Calculated properties

rev-vdW-DF2 gives the reaction MoO2(acac)2* → MoO2(CH3C(O)CC(CH3)O)(acac)* + H* on Mo(110) precovered with 9.1 NH per nm² (1.75 nm² cell, acac: acetylacetonate) (remark: this method missed its lab check on clean surfaces' barriers; the layer has a lower arrangement that the search missed; the layer rearranges into a higher form than its reference, and a lower one may exist) a ΔE_TS relative to the clean surface (gas-phase reference for both) of 1.36 eV. LDA predicts that Sr/W co-substituted Pca2₁ HfO2 (Sr on 3.12% of cation sites, W on 3.12% of cation sites) (stress-free, one quasi-random Hf30SrWO64 cell) has an ε_r^S (static, mean) of 22.1, an ε_a at fixed strain (static, long axis) of 19.9, a static dielectric constant along b at fixed strain of 24.4 and a low-frequency dielectric constant along [001], the polar axis, at constant strain of 22.0. PBEsol on HSE06 geometries gives Be on C's site in C (space group Fd-3m) (charge 0, spin 1, about Cs symmetry, nucleus: C with 3 C at 1.50 to 1.51 Å and 1 Be at 1.74 Å, with the most spin, mean of 2 alike) a ¹³C isotropic hyperfine parameter a_iso of 23.5 MHz, an anisotropic ¹³C HFC A_aniso (A∥ = A_iso + 2A_aniso) of 16.5 MHz and a spin-up minus spin-down electron count in the atom's Voronoi cell of 0.274 electrons. PBEsol on HSE06 geometries predicts that Pt_Si in 4H-SiC (space group P63mc) (4H polytype, charge -2, spin 1, on the hexagonal site of Si, about C3v symmetry, nucleus: Pt with 4 C at 2.09 to 2.13 Å, part of the defect and with the most spin) (remark: transition-metal guests' couplings missed their lab check; the ground state is unsure; a mean over unlike nuclei or directions; the orbital term is left out, and may be large) has an axial hyperfine parameter b for platinum-195 (defined by A∥ = a + 2b) of -138 MHz. r²SCAN+rVV10 with HSE06 band edges gives N_i in ordered AlSb0.5As0.5 (space group P-4m2) (an ordered alloy) (remark: a lower state may be missing) a q_max (stable charge states) of 1 e. LAK on r²SCAN geometries predicts that a Zn atom (bonded to 4 O at 1.96 to 2.05 Å) in gallium zinc oxide (amorphous, 1 Ga per 5 Zn) (defect-free, quenched sample 5) (remark: such values missed their lab check; a learned potential made the glass) has a ⁶⁷Zn NQCC (C_Q) of 19.4 MHz. TASK predicts that C on O's site with added F near the interface of amorphous SiO2 on amorphous InGaZnO4 (1.7 Å into the amorphous InGaZnO4 from interface 1) (remark: one site in one model; one charge is only metastable; the glass itself may hold the carrier; the passivant doesn't stay bonded at the defect; includes a wider rearrangement of the stack; an unsure charge correction; the same calculation in HSE06 missed its lab check) has a +5/+4 CTL referenced to the VBM of amorphous InGaZnO4 of 3.21 eV. HSE06 gives a regular Si-Si bond with added H and OH near the interface of SiO2 on Si(001) (0.2 Å into the amorphous SiO2 from interface 2) (remark: one site in one model; its depth differs with its charge) a net spin magnetic moment in charge state 0 of 0.00 μB. ωB97M-V//ωB97X-D3(BJ) gives the gas-phase dissociative ionization e⁻ + SiMe3(hfac) → SiMe2(hfac) + CH3⁺ + 2 e⁻ (hfac: hexafluoroacetylacetonato) (remark: not checked against measurements) a thermodynamic threshold (T = 0 K) of 11.27 eV. r2SCAN predicts that Be_Ga-Li_Ga in monoclinic Ga2O3 (in its lowest form at each charge) (remark: the supercell may bias an open shell's anisotropy; not checked against measurements) has a lowest eigenvalue of the elastic dipole tensor in charge state 0 (positive for lattice expansion) of -15.8 eV, an intermediate principal elastic dipole component, charge 0 (sign convention: positive = expansive) of -2.3 eV and a largest principal value of the elastic dipole tensor in charge state 0 (positive for lattice expansion) of 7.9 eV. r²SCAN+rVV10 gives a gain peak (mostly the O-C stretch of CH3 bonded to O; the higher in wavenumber of 2 such) in the infrared difference spectrum (after less before, reacting groups only, field normal to the surface, 20 cm-1 line width) of the step O-H* + Si(nPr)(OMe)3 → O-Si(OMe)3* + C3H8 on amorphous SiO2 with 4.1 OH/nm² (1.5 nm² cell) (remark: such values missed their lab check in r2SCAN+rVV10; one small patch, and a learned potential made the glass; the product may have lower forms) an ω_harm of 1111 cm^-1. r²SCAN with HSE06 band edges gives Fe_Zn in ordered Mg0.5Zn0.5O (space group Pmc21) (an ordered alloy) (remark: this method missed its lab check on levels) a 0–0 transition energy for hole capture starting from charge state 0 of 3.24 eV, a relaxation energy E_rel (hole capture, initial charge 0) of 0.89 eV, an average phonon energy for hole capture in charge state 0 of 69 meV, a S (Huang–Rhys, lower bound) for h⁺ capture at q = 0 of 12.8, a classical barrier ΔE_b for non-radiative hole capture in the 0 charge state of 1.56 eV and a FWHM at 300 K of the luminescence from hole capture by a centre of charge 0 of 0.63 eV.